HSE06 on r2SCAN+rVV10 geometries gives polar orthorhombic (Pca21) Hf0.5Zr0.5O2 with Gd on 6.25% of the cation sites and compensating vacancies on 1.56% of the O sites ((111) layer under equibiaxial strain of +3%, one Hf15Zr15Gd2O63 special quasi-random cell, domain-wall-free switching through Pbcm with oxygen displaced across the cation layers) (remark: not checked against measurements) a transition-state energy for polarization switching, relative to the initial polar state of 192.9 meV per formula unit.
r2SCAN+rVV10 gives polar orthorhombic (Pca21) HfO2 with Gd on 3.12% of the cation sites and Nb on 3.12% of the cation sites (stress-free, one quasi-random Hf30GdNbO64 cell, uniform polarization reversal through the tetragonal structure) (remark: not checked against measurements) a transition-state energy for polarization switching, relative to the initial polar state of 74.2 meV per formula unit, an energy difference between the reversed and initial states at fixed dopant positions of -2.1 meV per formula unit and a spontaneous polarisation along c, taken as half the switched charge of 53.9 μC/cm2.
r2SCAN gives polar orthorhombic (Pca21) ZrO2 with Ba on 3.12% of the cation sites and compensating vacancies on 1.56% of the O sites ((001) film at -1% biaxial strain, one quasi-random Zr31BaO63 cell, lowest unconstrained path found for polarization reversal in 32 formula units) (remark: not checked against measurements) a transition-state energy for polarization switching, relative to the initial polar state of 29.8 meV per formula unit.
r2SCAN gives polar orthorhombic (Pca21) HfO2 with Y on 3.12% of the cation sites and F on 1.56% of the anion sites (stress-free, one quasi-random Hf31YO63F cell, uniform polarization reversal with the polar and spacer layers swapping roles) (remark: not checked against measurements; another path to the same state is lower) a transition-state energy for polarization switching, relative to the initial polar state of 69.9 meV per formula unit.
r2SCAN+rVV10 predicts that polar orthorhombic (Pca21) HfO2 with Mn on 9.38% of the cation sites and compensating vacancies on 4.69% of the O sites (zero stress, single Hf29Mn3O61 SQS, lowest-energy unconstrained switching path found, 32 f.u. reversed) (remark: not checked against measurements; the polar phase is strongly distorted) has a transition-state energy for polarization switching, relative to the initial polar state of 54.9 meV per formula unit.
r2SCAN+rVV10 predicts that polar orthorhombic (Pca2_1) HfO2, Al on 6.25% of cation sites, Sc on 6.25% of cation sites, compensating O vacancies on 3.12% of O sites (zero stress, one Hf28Al2Sc2O62 SQS supercell, coherent switching path through the t-phase) (remark: not checked against measurements; the tetragonal structure is distorted) has a transition-state energy for polarization switching, relative to the initial polar state of 33.5 meV per formula unit, an energy difference between the reversed and initial states at fixed dopant positions of -6.2 meV per formula unit and a spontaneous polarisation along c, taken as half the switched charge of 41.4 μC/cm2.
PBEsol predicts that wurtzite AlN co-doped with Zn (4.17% of cation sites) and Si (4.17% of cation sites) (zero stress, single Al44Zn2Si2N48 SQS, lowest-energy unconstrained switching path found, 48 f.u. reversed) (remark: not checked against measurements) has a transition-state energy for polarization switching, relative to the initial polar state of 90.2 meV per formula unit.
r2SCAN predicts that polar orthorhombic (Pca21) Hf0.5Zr0.5O2 with Mg on 3.12% of the cation sites and compensating vacancies on 1.56% of the O sites (Zr16Hf15MgO63 SQS (one configuration), (001) film strained biaxially by 0%, collective polarization reversal, o-t-o path) (remark: not checked against measurements) has a transition-state energy for polarization switching, relative to the initial polar state of 50.3 meV per formula unit, an energy difference between the reversed and initial states at fixed dopant positions of 10.5 meV per formula unit and a spontaneous polarisation along c, taken as half the switched charge of 48.0 μC/cm2.
r2SCAN predicts that wurtzite Al0.75Sc0.25N with In on 8.33% of the cation sites (stress-free, one quasi-random Al32Sc12In4N48 cell, uniform polarization reversal through the layered hexagonal structure) (remark: not checked against measurements) has a transition-state energy for polarization switching, relative to the initial polar state of 160.0 meV per formula unit, an energy difference between the reversed and initial states at fixed dopant positions of 9.5 meV per formula unit and a spontaneous polarisation along c, taken as half the switched charge of 117.1 μC/cm2.
r2SCAN gives polar orthorhombic (Pca21) Hf0.5Zr0.5O2 with Ce on 6.25% of the cation sites (Hf15Zr15Ce2O64 SQS (one configuration), (001) film strained biaxially by -3%, collective polarization reversal, o-t-o path) (remark: not checked against measurements) a transition-state energy for polarization switching, relative to the initial polar state of 53.7 meV per formula unit, an energy difference between the reversed and initial states at fixed dopant positions of 2.7 meV per formula unit and a spontaneous polarisation along c, taken as half the switched charge of 59.1 μC/cm2.
LDA gives polar orthorhombic (Pca21) ZrO2 with Ce on 3.12% of the cation sites (stress-free, one Zr31CeO64 SQS, homogeneous ferroelectric reversal, oxygen shifting across the cation planes via the Pbcm phase) (remark: not checked against measurements) a transition-state energy for polarization switching, relative to the initial polar state of 130.8 meV per formula unit, an energy difference between the reversed and initial states at fixed dopant positions of -0.1 meV per formula unit and a spontaneous polarisation along c, taken as half the switched charge of 67.1 μC/cm2.
r2SCAN gives polar orthorhombic (Pca21) HfO2 with Mg on 3.12% of the cation sites and compensating vacancies on 1.56% of the O sites ((001) film at -3% biaxial strain, one quasi-random Hf31MgO63 cell, uniform polarization reversal with the polar and spacer layers swapping roles) (remark: not checked against measurements) a transition-state energy for polarization switching, relative to the initial polar state of 87.7 meV per formula unit, an energy difference between the reversed and initial states at fixed dopant positions of 27.9 meV per formula unit and a spontaneous polarisation along c, taken as half the switched charge of 58.5 μC/cm2.
LDA predicts that ZrO2 in the polar orthorhombic Pca2_1 structure with V replacing 12.5% of the cations and 3.12% of the cation sites left empty for charge compensation (no applied stress, Zr27V4O64 quasirandom supercell (one configuration), homogeneous reversal via polar-spacer layer interchange) (remark: not checked against measurements) has a transition-state energy for polarization switching, relative to the initial polar state of 50.2 meV per formula unit, an energy difference between the reversed and initial states at fixed dopant positions of 17.4 meV per formula unit and a spontaneous polarisation along c, taken as half the switched charge of 46.5 μC/cm2.
PBEsol gives wurtzite Al0.75Sc0.25N with La on 16.7% of the cation sites ((0001) film at -1% biaxial strain, one quasi-random Al28Sc12La8N48 cell, uniform polarization reversal through the layered hexagonal structure) (remark: not checked against measurements) a transition-state energy for polarization switching, relative to the initial polar state of 316.4 meV per formula unit, an energy difference between the reversed and initial states at fixed dopant positions of -6.9 meV per formula unit and a spontaneous polarisation along c, taken as half the switched charge of 108.1 μC/cm2.
LDA predicts that wurtzite GaN co-doped with Ca (8.33% of cation sites) and Ti (8.33% of cation sites) (0 GPa, one Ga40Ca4Ti4N48 quasirandom supercell, spatially uniform +P to −P switching through P6_3/mmc) (remark: not checked against measurements) has a transition-state energy for polarization switching, relative to the initial polar state of 333.7 meV per formula unit, an energy difference between the reversed and initial states at fixed dopant positions of 8.4 meV per formula unit and a spontaneous polarisation along c, taken as half the switched charge of 129.9 μC/cm2.
r2SCAN predicts that La-substituted wurtzite AlN (16.7% cation-site substitution) ((0001) layer under equibiaxial strain of -3%, one Al40La8N48 special quasi-random cell, domain-wall-free polarity inversion through the h-BN-like layered structure) (remark: not checked against measurements) has a transition-state energy for polarization switching, relative to the initial polar state of 482.9 meV per formula unit, an energy difference between the reversed and initial states at fixed dopant positions of 10.7 meV per formula unit and a spontaneous polarisation along c, taken as half the switched charge of 135.4 μC/cm2.
r2SCAN+rVV10 gives polar orthorhombic (Pca21) Hf0.5Zr0.5O2 with Al on 6.25% of the cation sites and compensating vacancies on 1.56% of the O sites ((001) layer under equibiaxial strain of -3%, one Hf15Zr15Al2O63 special quasi-random cell, domain-wall-free switching through Pbcm with oxygen displaced across the cation layers) (remark: not checked against measurements) a transition-state energy for polarization switching, relative to the initial polar state of 101.6 meV per formula unit, an energy difference between the reversed and initial states at fixed dopant positions of 15.4 meV per formula unit and a spontaneous polarisation along c, taken as half the switched charge of 70.4 μC/cm2.
HSE06 on r2SCAN+rVV10 geometries predicts that wurtzite GaN with Ca on 16.7% of the cation sites and Si on 16.7% of the cation sites (stress-free, one quasi-random Ga32Ca8Si8N48 cell, uniform polarization reversal through the layered hexagonal structure) (remark: not checked against measurements) has a transition-state energy for polarization switching, relative to the initial polar state of 420.6 meV per formula unit.
LDA gives wurtzite AlN co-doped with Mg (8.33% of cation sites) and Si (8.33% of cation sites) (zero stress, single Al40Mg4Si4N48 SQS, lowest-energy unconstrained switching path found, 48 f.u. reversed) (remark: not checked against measurements) a transition-state energy for polarization switching, relative to the initial polar state of 87.4 meV per formula unit.
PBEsol gives polar orthorhombic (Pca21) Hf0.5Zr0.5O2 with Si on 6.25% of the cation sites ((001) film at -3% biaxial strain, one quasi-random Hf15Zr15Si2O64 cell, uniform polarization reversal with the polar and spacer layers swapping roles) (remark: not checked against measurements) a transition-state energy for polarization switching, relative to the initial polar state of 60.9 meV per formula unit, an energy difference between the reversed and initial states at fixed dopant positions of 2.3 meV per formula unit and a spontaneous polarisation along c, taken as half the switched charge of 56.7 μC/cm2.
LDA predicts that wurtzite ZnO with Mg on 50% of the cation sites, with the dopants filling whole columns along c (stress-free, Zn24Mg24O48 cell, uniform polarization reversal through the layered hexagonal structure) (remark: not checked against measurements) has a transition-state energy for polarization switching, relative to the initial polar state of 38.6 meV per formula unit and an energy difference between the reversed and initial states at fixed dopant positions of 0.0 meV per formula unit.
PBEsol gives polar orthorhombic (Pca2_1) HfO2, La on 6.25% of cation sites, Al on 6.25% of cation sites, compensating O vacancies on 3.12% of O sites (zero stress, single Hf28La2Al2O62 SQS, lowest-energy unconstrained switching path found, 32 f.u. reversed) (remark: not checked against measurements; the polar phase is strongly distorted; the path passes a structure below both polar states) a transition-state energy for polarization switching, relative to the initial polar state of 13.4 meV per formula unit.
r2SCAN+rVV10 predicts that HfO2 in the polar orthorhombic Pca2_1 phase (+2% biaxially strained (101) film, homogeneous polarization reversal, O ions traversing the metal planes, Pbcm path) (remark: not checked against measurements) has a transition-state energy for polarization switching, relative to the initial polar state of 199.0 meV per formula unit, a spontaneous polarisation along c, taken as half the switched charge of 70.8 μC/cm2 and a spontaneous polarization P_s perpendicular to the film plane of 50.1 μC/cm2.
r2SCAN gives polar orthorhombic (Pca21) HfO2 with Ca on 3.12% of the cation sites and compensating vacancies on 1.56% of the O sites ((001) layer, -2% biaxial strain, one quasi-random Hf31CaO63 structure, lowest polarization-inversion path found with no constraint on the path, 32 formula units) (remark: not checked against measurements) a transition-state energy for polarization switching, relative to the initial polar state of 30.4 meV per formula unit.